* TaB (Cmcm), (041) surface: PBEsol E_vac − EF 4.7 eV [lab value: TaB (Cmcm): work function 2.9 eV]
* (110)-oriented ScCoGa surface (Pnma): r2SCAN E_vac − EF 3.9 eV
* (0001)-oriented Y5Zr2N6F2 surface (R-3m): r2SCAN E_vac − EF 2.7 eV
* (11-2)-oriented YZrNi2 surface (P2_1/m), spin-restricted: r2SCAN E_vac − EF 3.6 eV
* (110)-oriented half-Heusler niobium iron antimonide surface, spin-restricted: r2SCAN E_vac − EF 4.1 eV
* (013)-oriented WNiPd surface (Pmmn), spin-restricted: r2SCAN E_vac − EF 4.7 eV
* LiCu3 (I4/mmm), (112) surface: r2SCAN E_vac − EF 4.0 eV
* (11-2)-oriented Ti2Ir2PtZn surface (C2/m): r2SCAN E_vac − EF 4.6 eV
* (001)-oriented PtSbAs surface (Pnma): r2SCAN E_vac − EF 4.9 eV
* (110)-oriented Nb3MoBS4 surface (I4/mcm): r2SCAN E_vac − EF 5.5 eV
* (112)-oriented TiAl2Si surface (I-4m2): r2SCAN E_vac − EF 4.2 eV
* (031)-oriented NbV3C2 surface (Imma): r2SCAN E_vac − EF 4.2 eV
* Zr5Al2C3 (R-3m), (01-12) surface: r2SCAN E_vac − EF 3.4 eV
* (001)-oriented Hf3Si4Se surface (I-4m2): r2SCAN E_vac − EF 4.9 eV
* (10-10)-oriented Ti2AlN MAX phase surface: r2SCAN E_vac − EF 4.0 eV
* Na (P42/mnm), (110) surface: r2SCAN E_vac − EF 2.8 eV [lab value: Na (phase not stated): work function 2.75 eV (polycrystal or average over low-index faces)]
* (0001)-oriented TlNb8P4Se8 surface (P-6m2): r²SCAN+rVV10 E_vac − EF 4.5 eV
* WIr (Pmma), (011) surface: r2SCAN E_vac − EF 5.0 eV
* Pt5Cu2Si (Pbam), (100) surface: r2SCAN E_vac − EF 5.0 eV
* (001)-oriented Ta7Ni18Pd3 surface (P2_1/m), spin-restricted: r2SCAN E_vac − EF 5.0 eV
* (001)-oriented Co2Rh surface (Cmcm): r2SCAN E_vac − EF 4.9 eV
* (101)-oriented δ′-dititanium nitride surface: r2SCAN E_vac − EF 2.9 eV
* dizirconium trioxide (Zr2O3) (P4_2/nmc), (102) surface plane: r2SCAN E_vac − EF 3.6 eV
* Ca3Sc8In3S16 (P63/mmc), (10-10) surface: r²SCAN+rVV10 E_vac − EF 3.7 eV